Computed values

HfCl₄ on clean Mo(110), adsorbed as the whole molecule, 0.89 per square nanometre | r2SCAN+rVV10 | shortest bond from adsorbate Hf to surface Mo 2.73 Å | shortest bond from adsorbate Cl to surface Mo 2.55 Å | largest change in Hf-Cl bond length on adsorption 0.391 Å